r2SCAN meta-GGA run on Ba2ZnBi2 (space group Cmc21), (100) surface, 7.3 Å film (remark: doubtful: it includes the strain energy of another functional's geometry) finished: surface energy γ = 0.5 J/m2